When O-vacancy defect in low-density a-InGaZnO₄ (5.53 g cm⁻³) (Fermi level at the conduction band minimum, against ½O2) is calculated with r²SCAN (remark: a learned potential made the glass; not checked against measurements; some of its traps are shallow in r2SCAN, and may ionise in a larger cell), the site-to-site standard deviation of the formation energy in charge state 0 is 0.41 eV.